DFT results

CuAlBrCl3 in P1 was studied in r2SCAN+rVV10, where its Cu 3d electron count per atom (filled states) equals 9.9, its barycentre of the filled part of the Cu 3d band referenced to the valence band edge Ev equals -0.39 eV, its Al 3p electron count per atom (filled states) equals 1.5, its Br 4p electron count per atom (filled states) equals 5.4, its barycentre of the filled part of the Br 4p band referenced to the valence band edge Ev equals -3.35 eV and its Cl 3p electron count per atom (filled states) equals 5.5.

In2TeO6 in P321, No. 150 was studied in r2SCAN, where its Te 5p electron count per atom (filled states) equals 1.2, its barycentre of the filled part of the Te 5p band referenced to the valence band edge Ev equals -4.96 eV, its O 2p electron count per atom (filled states) equals 5.0 and its barycentre of the filled part of the O 2p band referenced to the valence band edge Ev equals -2.13 eV.

Within r2SCAN, La2Pd3Ge3 in Pmmn, No. 59 is found to have a Ge 4s electron count per atom (filled states) of 1.4, a band center ε_4s − EF of occupied Ge states of -8.82 eV, a Ge 4p electron count per atom (filled states) of 2.9 and a band center ε_4p − EF of occupied Ge states of -2.84 eV.

TbBi2O4Cl in P4/mmm, No. 123 was studied in r2SCAN, where its Tb 5d electron count per atom (filled states) equals 1.1, its barycentre of the filled part of the Tb 5d band referenced to the valence band edge Ev equals -2.87 eV, its Bi 6s electron count per atom (filled states) equals 1.7, its barycentre of the filled part of the Bi 6s band referenced to the valence band edge Ev equals -8.14 eV, its Bi 6p electron count per atom (filled states) equals 1.4 and its barycentre of the filled part of the Bi 6p band referenced to the valence band edge Ev equals -3.34 eV.